According to DFT (r2SCAN), an In atom (bonded to 6 O; 2.89 Å from the defect) at interstitial H (charge -1; as H on metal; nearest metals In at 1.8 Å, In at 1.9 Å, In at 2.8 Å, In at 2.9 Å and In at 3.5 Å) in am-In2O3 (remark: not checked against measurements; a learned potential made the glass; usually not the lowest form at this charge; without the cell's charged background, about 0.2 eV higher per unit of positive charge; with the core hole its sign may differ) has an initial-state chemical shift of the In 1s binding energy from its mean in the defect-free film of 0.00 eV and an initial-state chemical shift of the In 1s XPS binding energy from the same atom's defect-free value of 0.04 eV.

At the scalar-relativistic ωB97M-V level, the Sc + W system (two neutral atoms in free space) (collision treated classically, repulsive wall only, lowest state found, as a function of relative translational energy) (remark: not checked against measurements) shows a momentum-transport cross section for collisions at 100 eV of 4.06 Å², a momentum-transport cross section for collisions at 300 eV of 2.61 Å², a momentum-transport cross section for collisions at 1000 eV of 1.47 Å² and a momentum-transport cross section for collisions at 3000 eV of 0.779 Å².

According to r2SCAN-D4/SMD//B3LYP-D4 with no outer waters, the uptake of one C10H16N2O8 molecule by [Zr(OH)4(H2O)2](aq) to produce [Zr(C10H12N2O8)(H2O)2](aq) with loss of 4 H2O (ligand, in any protonation state: ethylenediaminetetraacetate) (remark: not checked against measurements, and ωB97M-V/SMD's mean absolute error on binding constants is 8.1 log units) has a logarithm of the equilibrium constant (log_10 K) at 25 °C of 31.9.

According to transition-state theory on r2SCAN+rVV10, the reaction MoCp2H2 → MoH(C5H5)2* + H* (MoCp2H2 = bis(cyclopentadienyl)dihydridomolybdenum) at a full inhibitor layer of butanethiol (bound by BuSH → C4H9* + S* + ½ H2; 2.7 per nm²) on bare W(110) (1.48 nm² cell, gas at 10 Pa) (remark: not checked against measurements; a spectator ligand has slipped on or left its metal; an unconfirmed saddle; assumes that the H is carried off; the inhibitors move aside, over an unknown barrier; the top may be a constrained point on the way into the layer; with estimated vibrations) has a log10 of the net turnover frequency in s⁻¹ at 150 °C, neglecting competing reactions of -1.5, a log10 of the net turnover frequency in s⁻¹ at 250 °C, neglecting competing reactions of -1.4 and a log10 of the net turnover frequency in s⁻¹ at 350 °C, neglecting competing reactions of -1.3.